Within r2SCAN on r2SCAN+rVV10 geometries, an F atom (in a molecule with no bond to the surface; bonded to Cl) of intact adsorbed ClF3 on am-SiO2 with a surface OH concentration of 4.1 per nm² (surface coverage 0.69 nm⁻²) (remark: one small patch, and a learned potential made the glass; the surface is metastable, as it has a lower form) is found to have a Bader charge on F in the ground state of -0.38 e.
Within r2SCAN on r2SCAN+rVV10 geometries, an F atom (bonded to Zr) of intact adsorbed ZrF4 on hydroxylated α-Al2O3(0001), with 15.3 bridging OH per nm² (coverage 0.73 per nm²) is found to have a Bader charge on F in the ground state of -0.69 e, a final-state Bader charge of F, including the core-hole charge of 0.04 e and an increase in the adsorbate's Bader electron population with the core hole (an overestimate of the charge transfer) of 0.18.
Within r2SCAN on r2SCAN+rVV10 geometries, an F atom (bonded to Mo, and to Hf of the surface) of intact adsorbed MoF6 on amorphous HfO2 with 6.7 OH per nm² (coverage 0.84 per nm²) (remark: one small patch, and a learned potential made the glass; partly dissociated, with a bond stretched by over 18%; a bond of the surface opens) is found to have a Bader charge on F in the ground state of -0.72 e, a final-state Bader charge of F, including the core-hole charge of -0.02 e and an increase in the adsorbate's Bader electron population with the core hole (an overestimate of the charge transfer) of 0.16.